Simulation summary

r2SCAN+D3(BJ) gives HfVSe3Te [Pm] (opposite spins on successive (001) layers) an average DOS within approximately ±0.4 eV of the Fermi level of 0.475 states/eV per atom, a spin polarisation in the vicinity of the Fermi level of 3.37 % and a max. atomic spin moment ms of 1.572 Bohr magnetons.
AM05 gives Rb2CoF4 [I4/mmm] (spin-restricted) an average DOS within approximately ±0.4 eV of the Fermi level of 0.919 states/eV per atom.